Simulation summary

Measurements on CuAlSnSe4 (tetragonal) find a band gap of 1.9 eV. CuAlSnSe4 (I-4) was studied in HSE06, where its calculated VBM–CBM gap equals 1.59 eV. zinc-blende ZnO was studied in the study of doping limits (r2SCAN, against HSE06's band edges), where its depth of the n-type pinning level below the bottom of the conduction band equals -2.05 eV, its p-type doping limit above the VBM equals -0.01 eV and its lower of the n-type and p-type doping limits equals -2.05 eV. Within r2SCAN+D4, Cd5OS4 (I-4m2) is found to have a net magnetization of 0.00 μB/atom. Within r2SCAN, CeCs2O3 (Cmc2_1) is found to have a volume of 24.1 Å3/atom. Within r2SCAN+rVV10, Pb4P3 (R-3m) is found to have a formation energy of -0.01 eV/atom. Within G0W0 with spin-orbit coupling, Zn4Se3S (Pmm2) is found to have a calculated VBM–CBM gap of 2.83 eV. H in an interstitial position in CeNBr (P4/nmm) was studied in the study of a defect (r2SCAN, against HSE06's band edges, with one trapped carrier's self-interaction removed), where its ΔEf of the defect at midgap under optimal growth conditions for its formation equals 0.73 eV. WHf7O16 (Fm-3m) was studied in r2SCAN0, where its net magnetization equals 0.00 μB/atom. Within r2SCAN+U, TaCoCa2O6 (P2_1/m) is found to have a formation energy of -2.85 eV/atom. A (100) slab of AlGa3Sb4 (P-43m) was studied in r2SCAN+rVV10, where its surface formation energy equals 0.86 J/m^2. ZnSb2F8 (C2/m) was studied in r2SCAN+rVV10, where its volumetric mass density equals 4.93 g/cm³, its energy relative to the most stable decomposition products equals 24 meV/atom and its cohesive energy Ec equals 3.82 eV/atom. ZnMgSi2P4 (I-4) was studied in DD-r2SCANH with spin-orbit coupling, where its calculated VBM–CBM gap equals 2.16 eV.